First-principles data

With HSE06@PBE, we obtain for HfO₆Si₂ (No. 5) a calculated smallest direct gap of 6.976 eV.

Calculations on GaAl2P2As (Cm) (+2% biaxial strain in the (001) plane) with GGA-PBE yield a volume of 22.4 Å³/atom.

Calculations on WCr3O8 (Cmmm) (+1.6% biaxial strain in the (001) plane, other dimensions held) with GGA-PBEsol (remark: doubtful) yield an energy relative to the unstrained cell of 7.481 meV/atom.

Calculations on Co₃PtSi₄ (No. 146) with GFN1-xTB (tight binding) yield an elastic constant C44 of 58.07 GPa.